DFT results

With r²SCAN+SOC, we obtain for a neutral Sb-on-P antisite defect in GaIn₅P₄Sb₂ (C222) (24-atom cell, from the pure elements) a defect formation enthalpy ΔHf of 0.46 eV.
With SevenNet-0+D3(BJ) (machine-learned potential), we obtain for a neutral As-on-I antisite defect in AsITe (P2₁/m) (24-atom cell, from the pure elements) a defect formation enthalpy ΔHf of 1.19 eV.
Calculations on a neutral Cu-on-Au antisite defect in Au-Cu-Zn compound AuCu₃Zn₄ (P4/mmm) (32-atom cell, from the pure elements) with HSE06 (remark: doubtful: it includes the strain energy of another functional's geometry) yield a defect formation enthalpy ΔHf of 0.24 eV.
With PBEsol, we obtain for a neutral Co vacancy (7-fold site) in V4Co5Sb5 (I-4) (28-atom cell, from the pure elements) a defect formation enthalpy ΔHf of 1.97 eV.
Calculations on a neutral As-on-P antisite (site 1 of 3) in Nb4AsP3 (Pc) (32-atom cell, from the pure elements) with r2SCAN yield a defect formation enthalpy ΔHf of 0.70 eV.
With PBEsol, we obtain for a neutral vacancy on the Sn sublattice (site 1 of 2) in Nb-Pt-Sn compound Nb₁₂PtSn₃ (Pmmm) (32-atom cell, from the pure elements) a defect formation enthalpy ΔHf of 4.73 eV.
With r²SCAN+rVV10, we obtain for a neutral interstitial H atom in ScVCr₂O₆ (scandium vanadium chromium oxide) (R3) (40-atom cell, from the pure elements) (remark: doubtful: it includes the strain energy of another functional's geometry) a defect formation enthalpy ΔHf of 0.38 eV.
With PBEsol, we obtain for a neutral vacancy on the Be sublattice in BeCu₂I₄ (beryllium copper iodide) (I4̄2m) (35-atom cell, from the pure elements) a defect formation enthalpy ΔHf of 1.68 eV.
Calculations on a neutral vacancy on the S sublattice in In₂CuMnS₄ (indium copper manganese sulfide) (I4̄2m) (32-atom cell, from the pure elements) with PBEsol yield a defect formation enthalpy ΔHf of 1.28 eV.
With r2SCAN, we obtain for a neutral interstitial F atom in ordered Ga₀.₂Al₀.₈N (Cm) (50-atom cell, from the pure elements) a defect formation enthalpy ΔHf of 1.25 eV.
Calculations on a neutral vacancy on the B sublattice in LaRh₂PtB (lanthanum rhodium platinum boride) (P4/mmm) (30-atom cell, from the pure elements) with r2SCAN yield a defect formation enthalpy ΔHf of 0.93 eV.
Calculations on a neutral interstitial O atom in AuCuSi (gold copper silicide) (F4̄3m) (24-atom cell, from the pure elements) with PBEsol (remark: doubtful) yield a defect formation enthalpy ΔHf of -1.08 eV.
Calculations on a neutral Ga vacancy (site 1 of 2) in V12Ga3Sn (Pmmm) (32-atom cell, from the pure elements) with PBEsol yield a defect formation enthalpy ΔHf of 3.83 eV.
Calculations on a neutral S-on-Hg antisite defect in Cd₄Hg₂S₅Te (C222) (24-atom cell, from the pure elements) with r²SCAN+D4 (remark: doubtful: it includes the strain energy of another functional's geometry) yield a defect formation enthalpy ΔHf of 2.08 eV.
Calculations on a neutral Ag vacancy in Mo3Ag (Cmmm) (36-atom cell, Mo-rich) with PET-OMat-S (machine-learned potential) yield a defect formation enthalpy ΔHf of 1.85 eV.
Calculations on a neutral vacancy on the Si sublattice (next to 3 Rh, 1 Si and 5 Y) in Y₃RhSi₃ (yttrium rhodium silicide) (P1̄) (28-atom cell, from the pure elements) with r2SCAN yield a defect formation enthalpy ΔHf of 2.59 eV.
With HSE06, we obtain for a neutral Ni-on-Nb antisite defect (14-fold site) in Nb-Ni compound Nb₃Ni₂ (I4/mmm) (25-atom cell, Nb-rich) (remark: doubtful: it includes the strain energy of another functional's geometry) a defect formation enthalpy ΔHf of 0.73 eV.
With PBEsol, we obtain for a neutral vacancy on the Pt sublattice in Nb-V-Pt compound Nb₆VPt (I4/mmm) (32-atom cell, from the pure elements) a defect formation enthalpy ΔHf of 4.11 eV.
With SevenNet-l3i5+D3(BJ) (machine-learned potential), we obtain for the neutral Cs self-interstitial in ordered Cs₀.₅Li₀.₅CuBr₂ (I222) (32-atom cell, from the pure elements) a defect formation enthalpy ΔHf of -1.97 eV.
Calculations on a neutral interstitial N atom in Ca-Au-In-Al compound Ca₂Au₃InAl₄ (P4̄m2) (30-atom cell, from the pure elements) with HSE06 (remark: doubtful: it includes the strain energy of another functional's geometry) yield a defect formation enthalpy ΔHf of -0.06 eV.
With r2SCAN, we obtain for the neutral O self-interstitial in Ba₃Ti₂PbO₉ (barium titanium lead oxide) (Amm2) (30-atom cell, from the pure elements) a defect formation enthalpy ΔHf of 2.98 eV.
Calculations on a neutral Sn vacancy (6-fold site) in Pt3Sn4 (R-3m) (28-atom cell, Sn-rich) with MS1 (remark: doubtful: it includes the strain energy of another functional's geometry) yield a defect formation enthalpy ΔHf of 2.67 eV.
Calculations on a neutral vacancy on the Cu sublattice in Hf-Cu-Zn compound Hf₄CuZn (P4/mcc) (24-atom cell, from the pure elements) with PBEsol yield a defect formation enthalpy ΔHf of 1.45 eV.
Calculations on a neutral Si-on-Au antisite defect (site 4 of 4) in Ca₃Au₈Si₃ (calcium gold silicide) (P1̄) (28-atom cell, from the pure elements) with vdW-DF-C09 (remark: doubtful: it includes the strain energy of another functional's geometry) yield a defect formation enthalpy ΔHf of 0.69 eV.
With PBEsol, we obtain for a neutral interstitial Li atom in ordered In₀.₁₂₅Ga₀.₈₇₅Sb (Pmm2) (32-atom cell, from the pure elements) (remark: doubtful) a defect formation enthalpy ΔHf of -0.31 eV.
Calculations on a neutral Ni-on-Ga antisite defect in La-Ni-Ga compound La₂Ni₃Ga₂ (P2₁/m) (28-atom cell, from the pure elements) with optPBE-vdW (remark: doubtful: it includes the strain energy of another functional's geometry) yield a defect formation enthalpy ΔHf of 0.69 eV.
Calculations on a neutral Rb vacancy in CsRbS2 (Imm2) (32-atom cell, from the pure elements) with LDA (remark: doubtful: it includes the strain energy of another functional's geometry) yield a defect formation enthalpy ΔHf of 2.62 eV.
With r2SCAN, we obtain for a neutral vacancy on the Cl sublattice (site 1 of 2) in Na₂LiIrCl₆ (sodium lithium iridium chloride) (R3) (40-atom cell, from the pure elements) a defect formation enthalpy ΔHf of 2.96 eV.
With WC, we obtain for a neutral vacancy on the Pb sublattice (site 4 of 4) in Pb₇HgTe₈ (lead mercury telluride) (Pmmm) (32-atom cell, from the pure elements) (remark: doubtful: it includes the strain energy of another functional's geometry) a defect formation enthalpy ΔHf of 2.23 eV.
With BEEF-vdW, we obtain for a neutral Y vacancy in YNi4As2 (P42/mnm) (28-atom cell, from the pure elements) (remark: doubtful: it includes the strain energy of another functional's geometry) a defect formation enthalpy ΔHf of 3.26 eV.
Calculations on a neutral Zn vacancy (site 1 of 3) in Ba4Zn3Ge (Pmm2) (32-atom cell, from the pure elements) with r²SCAN+SOC (remark: doubtful: it includes the strain energy of another functional's geometry) yield a defect formation enthalpy ΔHf of 0.82 eV.
Calculations on a neutral interstitial C atom in Sr₂CuNi₃Sb₄ (strontium copper nickel antimonide) (P4̄m2) (30-atom cell, from the pure elements) with MS-B86bl (remark: doubtful: it includes the strain energy of another functional's geometry) yield a defect formation enthalpy ΔHf of 2.80 eV.